Computed values

L21 Ni2HfAl; DFT-r2SCAN; mean atomic volume: 13.8 Å³/atom